crystal & symmetry & system & functional & remark & static dielectric constant & measured \\
\hline
BaSnTeO$_{6}$ & P$\bar{6}$c2 & - & r2SCAN+D3(BJ)-ATM & - & 9 & - \\
Ra2AsI & R-3m & -3% uniaxial strain along [11-20], other dimensions held & DFT (r2SCAN) & - & 12 & - \\
NaLiGa$_{2}$Se$_{4}$ & I$\bar{4}$ & - & DFT-PBEsol & - & 9 & - \\
B4P2AsSb & R3m & - & DFT-PBEsol & - & 10 & - \\
Sr$_{2}$AsCl & R$\bar{3}$m & +3% (0001) biaxial strain, out-of-plane dimension fixed & DFT (LDA) & doubtful & 17 & - \\
K$_{5}$AuAs$_{2}$ & R$\bar{3}$m & - & DFT-PBEsol & doubtful & 15 & - \\
YGaAl$_{3}$N$_{5}$ & Imm2 & (100) in-plane biaxial strain of +1.5% & DFT (r2SCAN) & - & 11 & - \\
Rh$_{4}$As$_{4}$Se$_{3}$S & R3 & - & DFT-PBEsol & - & 25 & - \\
NaCl & - & (110) in-plane biaxial strain of +1.6% & DFT-PBEsol & - & 6 & unstrained NaCl (rocksalt, Fm-3m): static permittivity 5.9 (at 1 kHz) \\
RbClF6 & R-3m & - & r2SCAN+D3(BJ)-ATM & - & 9 & - \\
Rb$_{2}$KTeF & P4/mmm & - & DFT-PBEsol & - & 11 & - \\
Bi$_{2}$TlO$_{4}$F & C2/m & - & DFT (r2SCAN) & - & 40 & - \\
Li$_{2}$MgSiSe$_{3}$S & P1 & - & DFT-PBEsol & - & 7 & - \\
CsCaInBr$_{2}$Cl$_{4}$ & C2 & - & DFT (r2SCAN) & - & 6 & - \\
Cs3K2AuSb2 & R-3m & - & r2SCAN+D4 & - & 12 & - \\
LiCd$_{2}$GaTe$_{4}$ & I$\bar{4}$2m & P = 6 GPa & DFT (r2SCAN) & - & 9 & - \\
Mg$_{2}$HgZnTe$_{4}$ & Pmm2 & (100) in-plane biaxial strain of +0.8% & DFT-PBEsol & doubtful & 12 & - \\
Cd$_{6}$SeTe$_{5}$ & R3 & - & DFT (r2SCAN) & doubtful & 10 & - \\
CuAl$_{2}$S$_{3}$Br & Cm & - & DFT (r2SCAN) & - & 7 & - \\
In$_{2}$AlP$_{2}$As & P3m1 & - & DFT-PBEsol & doubtful & 13 & - \\
cubic double perovskite Sr$_{2}$AlTaO$_{6}$ & - & +3% (110) biaxial strain, out-of-plane dimension fixed & DFT-PBEsol & - & 40 & unstrained Sr2AlTaO6 (Fm-3m): static permittivity 12 \\
Y$_{2}$SeH$_{4}$ & R$\bar{3}$m & cell parameters taken from Y$_{2}$SH$_{4}$ & DFT (r2SCAN) & - & 15 & - \\
ordered Ba$_{0.5}$Sr$_{0.5}$O$_{2}$ & Pmmn & (2,2) superlattice & DFT-PBEsol & - & 11 & - \\
K$_{2}$SrPb$_{2}$Se$_{4}$ & C2/m & - & DFT-PBEsol & doubtful & 15 & - \\